First-principles data

Task: estimate the PET-MAD-S 1.6 (machine-learned potential) result for BN (P-6m2) (remark: doubtful: it includes the strain energy of another functional's geometry).
Answer: energy relative to the P63/mmc structure -6.51 meV/atom